{"compound": "w-aluminum nitride", "system": "Zn_Al–Hᵢ center, total magnetization (μB): 1 for q = -1, 0 for q = -2", "method": "DFT-HSE06", "remark": "one charge is never the lowest (negative U); the pair isn't bound at some charges", "double acceptor level (−1/−2) above E_v [eV]": 2.87, "double acceptor level (−1/−2) below E_c [eV]": 2.73}
{"compound": "alpha-quartz silica", "space_group": "No. 154", "system": "Ga_Si–Hᵢ center, most stable geometry for each charge state", "method": "DFT-r2SCAN", "remark": "the pair may not be bound; not checked against measurements", "transition level (0/−2) above E_v [eV]": 5.58, "pressure coefficient of the (0/-2) transition level relative to the valence band maximum [meV/GPa]": 30, "pressure coefficient of the (0/-2) transition level relative to the conduction band, as depth below the CBM [meV/GPa]": 63}
{"compound": "boron nitride (BN)", "space_group": "No. 216", "system": "C_B–C_N center, most stable geometry for each charge state", "method": "DD-r2SCAN", "remark": "not checked against measurements", "donor level (+1/0) above E_v [eV]": 0.45, "pressure coefficient of the (+1/0) transition level relative to the valence band maximum [meV/GPa]": -3, "pressure coefficient of the (+1/0) transition level relative to the conduction band, as depth below the CBM [meV/GPa]": 7}
{"compound": "cubic indium(III) oxide", "system": "Se_O defect, total magnetization (μB): 0 for q = +6, 1 for q = +5", "method": "DD-r2SCAN", "remark": "it has rearranged away from the named sites; one charge is never the lowest (negative U); an unsure charge correction", "transition level (+6/+5) above E_v [eV]": 1.42, "transition level (+6/+5) below E_c [eV]": 2.10}
{"compound": "2H-tungsten disulfide", "system": "Ti_W defect, total magnetization (μB): 0 for q = 0, 1 for q = -1", "method": "DFT-HSE06", "acceptor level (0/−1) above E_v [eV]": 0.14, "acceptor level (0/−1) below E_c [eV]": 1.38}
{"compound": "Mo-site Al paired with a neighbouring S vacancy in free-standing ML 2H-MoS₂", "method": "dielectric-dependent range-separated hybrid r2SCAN", "remark": "such values missed their lab check", "donor level (+1/0) above E_v [eV]": 0.52, "donor level (+1/0) below E_c [eV]": 2.23, "(+1/0) charge transition level relative to the vacuum level [eV]": -6.14, "acceptor level (0/−1) above E_v [eV]": 1.46, "acceptor level (0/−1) below E_c [eV]": 1.30, "(0/-1) charge transition level relative to the vacuum level [eV]": -5.20}
{"compound": "ordered Ga₀.₈₇₅Al₀.₁₂₅As", "space_group": "No. 216", "system": "W_Al defect, ordered alloy", "method": "DFT-HSE06", "remark": "spin-orbit coupling matters here, and is left out; less sure for a partly filled d or f shell", "donor level (+1/0) above E_v [eV]": 0.96, "donor level (+1/0) below E_c [eV]": 0.53}
{"compound": "A-lanthana", "system": "Ir_La defect", "method": "DFT-HSE06", "remark": "spin-orbit coupling matters here, and is left out; less sure for a partly filled d or f shell; r2SCAN misplaces the host's 4f levels; a charge may not be stable; the host's gap may be too narrow", "double donor level (+2/+1) above E_v [eV]": 1.75, "double donor level (+2/+1) below E_c [eV]": 3.48, "donor level (+1/0) above E_v [eV]": 1.86, "donor level (+1/0) below E_c [eV]": 3.38}